Compound & Space group & Case & experiment & Method & Remark & Result \\
\hline
cubic VAg₃Te₄ & P4̄3m & - & - & HSE & doubtful & mean electron mass 4.02 m_e \\
ZrMo3S6Te2 & P3m1 & - & - & r2SCAN+D3(BJ) & - & density of states within about 0.4 eV of the Fermi level 0.204 states/eV per atom \\
CoPd & Pmma & -3% biaxial strain in the (001) plane & unstrained CoPd (phase not stated): ordered moment 1.97 μB (for Co, neutron diffraction) & MS2 & - & density of states within about 0.2 eV of the Fermi level 0.605 states/eV per atom; mean Fermi velocity 4.247 10⁵ m/s; spin polarisation near the Fermi level -54.33 %; largest spin moment on one atom 2.014 μB \\
triclinic C₁₂H₁₈Cd₂Cl₄N₆Se₂ & P1̄ & - & - & rVV10 & - & shear modulus (Hill average) 4.97 GPa; Young's modulus (Hill average) 13.46 GPa; Poisson's ratio (Hill average) 0.355 \\
Ti2NbCu12 & I4/m & at 15 GPa & - & GGA-PBEsol & - & volume 11.4 Å³/atom \\
tetragonal CdIr₃V₂ & P4/mmm & - & - & PET-OMAD-S (machine-learned potential) & - & elastic constant C44 84.60 GPa; Poisson's ratio (Hill average) 0.350; longitudinal speed of sound in a polycrystal 4.602 km/s; transverse speed of sound in a polycrystal 2.213 km/s; elastic Debye temperature 304.5 K \\
cubic CoMo & Pm3̄m & on the lattice of TiCo & - & r2SCAN+SOC & - & density of states within about 0.2 eV of the Fermi level 0.778 states/eV per atom; largest spin moment on one atom 1.792 μB; largest orbital moment on one atom, in size 0.063 μB \\
hexagonal Co₆TiGe₆ & P6/mmm & -2.25% uniaxial strain along [0001] & - & vdW-DF & - & volume 13.7 Å³/atom \\
tetragonal Sn₂MgLu & P4/nmm & - & - & MS-PBEl & doubtful: it includes the strain energy of another functional's geometry & energy of formation -0.45 eV/atom \\
PdIrSi2 & P4mm & - & - & GGA-PBEsol & - & density of states within about 0.2 eV of the Fermi level 0.366 states/eV per atom; mean Fermi velocity 5.258 10⁵ m/s; elastic constant C11 210.8 GPa; elastic constant C12 240.1 GPa; elastic constant C13 161.8 GPa; elastic constant C33 371.5 GPa \\
Mo5Cr & C2/m & -0.5% uniaxial strain along [010] & - & MACE-MPA-0 (machine-learned potential) & - & energy relative to the unstrained cell 0.455 meV/atom; uniaxial stress, positive in tension -1.931 GPa \\
cubic WSi & P2₁3 & - & - & AM05 & - & density of states within about 0.2 eV of the Fermi level 0.570 states/eV per atom \\
Ca3BiO6 & R-3 & - & - & r²SCAN & - & density of states within about 0.2 eV of the Fermi level 1.272 states/eV per atom \\
W3MoCu2Co10 & P4/mmm & - & - & PET-OMat-S (machine-learned potential) & without LO-TO splitting & top optical phonon 266 cm-1 \\
orthorhombic NiCoPdSi₆ & Imm2 & - & - & GGA-PBEsol & - & energy of formation -0.46 eV/atom \\
tetragonal Al₄Cu₂MoNb & P4̄m2 & - & - & r2SCAN+SOC & - & volume 14.6 Å³/atom \\
rhombohedral Ag₃Rb₂CsAs₂ & R3̄m & - & - & HSE & - & calculated smallest direct gap 2.048 eV; hole mass (harmonic mean over directions) 0.824 m_e \\
monoclinic La₂SiO₅ & C2/c & -3% biaxial strain in the (001) plane & - & r²SCAN & - & mean electron mass 0.82 m_e \\
cubic NaSrGeNbO₆ & F4̄3m & - & - & MACE-MPA-0 (machine-learned potential) & - & energy of formation -2.48 eV/atom \\
triclinic C₁₈H₁₀Cl₂O₂S₂ & P1̄ & at 2 GPa & - & DFT-LDA & doubtful & mean electron mass 4.96 m_e \\
monoclinic VHfO₄ & C2/m & +2.4% biaxial strain in the (001) plane & - & r²SCAN & - & volume 13.4 Å³/atom \\
tetragonal CdFe₂Ti & P4/mmm & - & - & GGA-PBEsol & doubtful & bulk modulus 131 GPa \\
V4Os3Co & P4/mmm & - & - & optPBE-vdW & doubtful: it includes the strain energy of another functional's geometry & energy of formation -0.21 eV/atom \\
Sn4SSeTe2 & C2/m & - & - & WC & doubtful: it includes the strain energy of another functional's geometry & energy of formation -0.35 eV/atom \\